DFT results

Compound & Case & Theory & Remark & Result \\
\hline
Si(100)-(2×1) surface with every surface dimer terminated by one Cl per atom & etch step (*Si)2SiCl2 → the surface without it + SiCl2(g) (SiCl2 leaving; once the site has reacted with 1 HCl), cell area 1.18 nm² & transition-state theory on RPBE//r2SCAN+rVV10 & r2SCAN+rVV10 missed its lab check on barriers; includes the strain of a crowded layer; the products lie above the transition state & log10 of the rate constant of crossing the barrier in s⁻¹ (25 °C) -15.0; log10 of the rate constant of crossing the barrier in s⁻¹ (250 °C) -2.7; log10 of the rate constant of crossing the barrier in s⁻¹ (600 °C) 3.9 \\
OH-terminated α-cristobalite SiO$_{2}$(101), 4.9 single SiOH/nm² & reaction O-Si(SiCl3)Cl2* + H2O → O-Si(SiCl3)Cl(OH)* + HCl (co-reactant's ligand exchange; following O-H* + Si2Cl6 → O-Si(SiCl3)Cl2* + HCl; the grafted Si is bonded to one O of the surface; SiCl3 = trichlorosilyl), surface supercell of 1.63 nm² & transition-state theory on rev-vdW-DF2//r2SCAN+rVV10 & r2SCAN+rVV10 missed its lab check on barriers & log10 of the rate constant of crossing the barrier in s⁻¹ (from the adsorbed state, 300 °C) 7.5; log10 of the rate constant of crossing the barrier in s⁻¹ (from the adsorbed state, 400 °C) 8.2 \\
otherwise bare Si(001)-(2×1) & reaction SiH2Cl* → SiH2* + Cl* (decomposition of an adsorbed fragment; the group's Cl moves to a surface Si atom that is three or more bonds from its site, and its Si atom bonds to a surface Si atom that is two bonds from its site) at the two atoms of one dimer (Ge-SiH2Cl and Ge-Cl), surface supercell of 2.36 nm² & transition-state theory on HSE06-D3(BJ)//r2SCAN+rVV10 & r2SCAN+rVV10 missed its lab check on barriers; a state with two lone dangling bonds may have a lower, spin-polarized form & log10 of the rate constant of crossing the barrier in s⁻¹ (400 °C) 7.2; log10 of the rate constant of crossing the barrier in s⁻¹ (600 °C) 8.3; log10 of the rate constant of crossing the barrier in s⁻¹ (800 °C) 8.9; log10 of the rate constant of crossing the barrier in s⁻¹ (1000 °C) 9.4 \\
β-Si$_{3}$N$_{4}$(0001) (OH: 6.0 nm⁻², NH: 6.0 nm⁻²) & etch step (*N)SiF3 + HF(g) + H2O(g) → *NH + H2O(g) + SiF4(g) (HF breaking the last Si-N back bond, with H2O as the proton's relay; once the site has reacted with 2 HF), in-plane cell area of 1.50 nm² & transition-state theory on HSE06-D3(BJ)//r2SCAN+rVV10 & r2SCAN+rVV10 missed its lab check on barriers; the surface is metastable, as it has a lower form & log10 of the rate constant of crossing the barrier in s⁻¹ (from the adsorbed state, 25 °C) -9.9; log10 of the rate constant of crossing the barrier in s⁻¹ (from the adsorbed state, 250 °C) -0.8; log10 of the rate constant of crossing the barrier in s⁻¹ (from the adsorbed state, 600 °C) 4.1 \\